* hydroxylated monoclinic HfO2(-111), with 2.3 terminal OH and 2.3 bridging OH per nm², surface O atom (bonded to H and Hf, and to Al of the adsorbate; 0.4 Å above the adsorbate-free surface's top heavy atom) beside intact adsorbed AlHMe2, coverage 0.76 per nm²: HSE06 ΔSCF on r²SCAN+rVV10 geometries (remark: its lab check passed, but had no case like this; a bond of the surface opens) core-level O 1s binding energy (from the vacuum level of the adsorbate-free surface, calibrated to one measured line) 537.11 eV, core-level O 1s binding-energy shift (relative to the substrate's own line) 1.91 eV
* zinc-blende indium phosphide [F-43m], Al interstitial (Al_i), charge +2, 1 unpaired electron: GGA-PBEsol on-site force constant of Al (in any direction) 7.0 eV/Å²
* the reaction Ru(CH3)Cp(CO)2* → Ru(CH3)Cp(CO)* + CO* on Ru(0001) precovered with 1.9 (Cp) per nm², 1.59 nm² cell: r²SCAN+rVV10//rev-vdW-DF2 (remark: the same calculation in rev-vdW-DF2 missed its lab check on clean surfaces' barriers) activation barrier from the adsorbed reactant 0.35 eV, energy of the transition state relative to the gas-phase reactant -3.02 eV
* corundum (alumina), Ta interstitial (Ta_i), net spin 2 μB at charge -1 and 1 μB at charge -2, in a metastable form at charge -1: HSE06 (remark: one charge is never the lowest (negative U); such values missed their lab check) emission width at 0 K (electron capture at charge -1) 0.64 eV, emission width at 0 K (hole capture at charge -2) 0.65 eV